compound; space group; case; functional; remark; formation energy per atom [eV/atom]
NbSTe; P-6m2; -; PBE+D3(BJ); -; -0.77
InB2Sb3; P-6m2; -; MACE-MPA-0 (machine-learned potential); doubtful: it includes the strain energy of another functional's geometry; 0.53
AlInO3; I4/mcm; -; SCAN; doubtful: it includes the strain energy of another functional's geometry; -2.44
Mn12PrEr2; Immm; -; PBE; -; 0.08
WCo3; Pmmm; spins ferromagnetic; PBE; doubtful: it includes the strain energy of another functional's geometry; 0.11
TiZrBa2O6; P4mm; -; r²SCAN+rVV10; doubtful: it includes the strain energy of another functional's geometry; -3.59
KCr3Si2O9; Cmcm; -; PBE+U; -; -2.71
Pb4CuSe4S4; R3m; -; r²SCAN; doubtful: it includes the strain energy of another functional's geometry; -0.19
InBNP; P-6m2; -; r²SCAN+D3(BJ); -; 0.29
Al3Co2Mn3; P-6m2; -; PBE; -; -0.21
Hf3S4Se2; P-3m1; -; LDA; -; -1.58
Zn4ZrSrSb4; P2/m; -; revTPSS; doubtful: it includes the strain energy of another functional's geometry; -0.22
ZrAl2SrO6; I-42m; -; PBEsol; -; -3.10
BiTiCa2O6; Fm-3m; -; LDA; -; -2.60
KLiF2; P4/mmm; -; SevenNet-0 (machine-learned potential); -; -2.56
Ca3SiTe; P-6m2; -; r²SCAN+SOC; -; -0.90
Co7LiO8; R-3m; -; AM05; doubtful: it includes the strain energy of another functional's geometry; -0.78
SnGe; P63mc; -; PBEsol; -; 0.04
NiHfSi4; R-3m; -; r²SCAN; doubtful: it includes the strain energy of another functional's geometry; -0.34
WVO5; I4mm; -; PBE; -; -2.14
Hg3CdMgS5; Imm2; -; PBEsol; -; -0.53
InPbSi; P63/mmc; -; LDA; doubtful: it includes the strain energy of another functional's geometry; 0.35
HfRh3; Pm-3m; -; LDA; -; -0.77
Hg3La; Pm-3m; -; PBEsol+D3(BJ); -; -0.43